When V_OH defect (one H inside an O vacancy) in amorphous InGaZnO4 (site average) is calculated with HISS (remark: a learned potential made the glass; not checked against measurements; leaves out levels buried in the valence band, so may be too shallow; some of its traps are shallow in r2SCAN, and may ionise in a larger cell), the position of the filled Kohn-Sham defect state relative to the CBM, q = -1 is -1.25 eV.